We ran LDA on tetragonal RbKO [P4/nmm, no. 129] and found that its calculated lowest direct bandgap is 1.889 eV.

When a sheet of ZrSSe is calculated with HSE06 (remark: doubtful), the E_vac − E_VBM is 6.2 eV.

When SrCaCd2O4 [P4/mmm] is calculated with MACE-MPA-0 (machine-learned potential) (remark: without LO-TO splitting), the highest-frequency Γ mode without LO–TO splitting is 547 1/cm.

When tetragonal Pb2TiHfO6 [I4mm, no. 107] is calculated with PBEsol (remark: without LO-TO splitting), the highest-frequency Γ mode without LO–TO splitting is 813 1/cm.

We ran PBE+D3(BJ) on ScSbTe3 [P3m1] and found that its formation energy from the elements is -0.5 eV/atom.

We ran PBEsol on tetragonal Sr3HfTi2O9 [P4/mmm, no. 123] (at p = 2.5 GPa) and found that its hole effective mass mh* harmonically averaged over directions is 1.232 m_0.

We ran revPBE+D3(BJ) on a sheet of Bi3SbTe6 (+2.4% uniaxial strain along a shortest lattice vector, other dimensions held) and found that its electron affinity (EA) is 4.4 eV.

We ran PBE on cubic NbNiAl2 [Fm-3m, no. 225] and found that its mean atomic volume is 15 Å^3/atom.

When trigonal Li2MnN2 [P-3m1, no. 164] (uniaxially strained by -1.5% along [1-100]) is calculated with PBEsol, the net magnetic moment μ is 0.6 Bohr magnetons per atom.

When Al6As2PSb3 [P31m] is calculated with PBE, the formation energy from the elements is -0.3 eV/atom.

When NaCuH2O2 [Pccm] is calculated with HSE06, the calculated bandgap energy is 1.8 eV.

When orthorhombic LaOH [Fddd, no. 70] (at p = 6 GPa) is calculated with PBE, the hole effective mass mh* harmonically averaged over directions is 1.152 m_0.